Simulation summary

Formula, Symmetry, Theory, Remark, Formation energy [eV/atom]
tetragonal Ba₄SbTe₂F, "I4/mmm, No. 139", DFT-LDA, doubtful: it includes the strain energy of another functional's geometry, -1.79